| Crystal | Symmetry | System | Functional | Remark | Result | experiment |
|---|---|---|---|---|---|---|
| InGaS<sub>2</sub> | P-6m2, No. 187 | Br on the S site (BrS) (next to 3 In), 25% Br doping | PBEsol+D3(BJ) | - | computed gap between filled and empty levels 0.000 eV | - |
| delta-Ni<sub>2</sub>Al<sub>3</sub> | P-3m1, No. 164 | (0001) slab, film thickness 4.9 Å | PBE | - | computed band gap 0.00 eV | - |
| rutile HfO<sub>2</sub> | - | (100) slab, film thickness 7.2 Å | HSE06@PBE | - | electron affinity 3.06 eV | HfO2 (phase not stated): electron affinity = 2.7 eV |
| NbMoCN | P3m1, No. 156 | (11-20) slab, film thickness 4.4 Å | r2SCAN | - | computed band gap 0.00 eV | - |
| NiAl | R-3m, No. 166 | (11-20) slab, film thickness 5.4 Å | PBEsol | - | surface energy 1.89 J/m² | - |
| CoCuAl<sub>2</sub> | P4/mmm, No. 123 | (110) slab, film thickness 6.1 Å | PBEsol | - | mean distance to the nearest neighbour 2.448 Å; distance between the film's outermost nuclei 4.194 Å; shortest distance between two atoms 2.369 Å | - |
| PtNiAl2 | I4/mmm | Au substituting for Pt, 1 in 8 | r2SCAN | - | lattice constant a 4.126 Å; lattice constant c 12.53 Å; mean distance from the doped site to its 14 nearest neighbours 2.807 Å; change in volume per atom 0.761 % | - |
| InAlN<sub>2</sub> | P3m1, No. 156 | neutral N vacancy (VN) (next to 1 Al and 3 In), 36-atom supercell, referenced to the pure elements | PBEsol | - | formation energy 1.92 eV | - |
| PbF<sub>2</sub> | Fm-3m, No. 225 | (111) slab, film thickness 3.5 Å | PBE | - | mean distance to the nearest neighbour 2.581 Å; distance between the film's outermost nuclei 1.639 Å; shortest distance between two atoms 2.581 Å | - |
| WMo | - | slab cut parallel to the (010) plane, film thickness ~9 Å, {110}-oriented with respect to the parent cubic axes, Ta in place of the outermost Mo | SCAN | - | density of states within about 0.2 eV of the Fermi level 0.621 states/eV per atom | - |
| BaCuInH<sub>6</sub> | F-43m, No. 216 | (110) slab, film thickness 8.1 Å | PBEsol | - | surface energy 0.71 J/m² | - |
| Pb<sub>2</sub>Pd<sub>3</sub>As | R-3m, No. 166 | - | AM05 | - | density of states within about 0.4 eV of the Fermi level 0.439 states/eV per atom | - |
| LaTiO<sub>3</sub> | R-3c, No. 167 | - | PBE | - | density of states within about 0.4 eV of the Fermi level 0.444 states/eV per atom | - |
| Sr<sub>2</sub>MgH<sub>6</sub> | P-3m1, No. 164 | (10-10) slab, film thickness 4.7 Å | PET-OMAD-S (machine-learned potential) | - | surface energy 0.75 J/m² | - |
| Pt4RuIrNi2Si8 | Cm | - | r2SCAN | - | density of states within about 0.4 eV of the Fermi level 0.245 states/eV per atom | - |
| NaGaTe₂ | I4/mcm | (101) slab, 10.4 Å film | r2SCAN | doubtful: it includes the strain energy of another functional's geometry | surface energy 0.37 J/m² | - |